Computed values

formula  symmetry  functional  mean interatomic distance between selenium and its 3 nearest neighbouring atoms [angstrom]  mean interatomic distance between sulfur and its 3 nearest neighbouring atoms [angstrom]
MgAl2Se3S  Cm  DFT (r2SCAN)  2.459  2.341